Computed values

## tetragonal Li8AuCu (I4_1/a), ε_biax = +0.5% in the (001) plane
LDA+SOC results
average DOS within approximately ±0.4 eV of the Fermi level: 0.356 states/eV per atom
strain energy: 0.135 meV per atom
mean in-plane stress σ_∥ (positive = tensile): 0.213 GPa

## orthorhombic GaAlNAs (Pmm2)
SCAN results
average DOS within approximately ±0.4 eV of the Fermi level: 0.113 states/eV per atom

## monoclinic Ti2MnSe4 (C2/m), collinear up-up-down state
WC results
average DOS within approximately ±0.4 eV of the Fermi level: 0.609 states/eV per atom
spin polarisation in the vicinity of the Fermi level: -4.71 %
largest on-site spin moment: 3.777 Bohr magnetons
energy relative to the ferromagnetically initialized state: 33.75 meV per Mn atom

## tetragonal Bi2AgPd9 (P4/mmm), external pressure of 4 GPa
vdW-DF-C09 results
average DOS within approximately ±0.4 eV of the Fermi level: 0.637 states/eV per atom

## MnCoB2 (Pmc21), at 6 GPa
DFT-HSE06 results
remark: doubtful: the cell isn't fully relaxed
average DOS within approximately ±0.4 eV of the Fermi level: 0.238 states/eV per atom
spin polarisation in the vicinity of the Fermi level: -15.46 %
largest on-site spin moment: 3.325 Bohr magnetons

## trigonal Zn2SnPb3Te6 (P3m1)
DFT-r2SCAN results
average DOS within approximately ±0.4 eV of the Fermi level: 0.168 states/eV per atom

## Au7In2Ga2 (C2/m)
MGGAC results
average DOS within approximately ±0.4 eV of the Fermi level: 0.269 states/eV per atom

## TaPt3 (Pmmn)
DFT-r2SCAN results
average DOS within approximately ±0.4 eV of the Fermi level: 0.503 states/eV per atom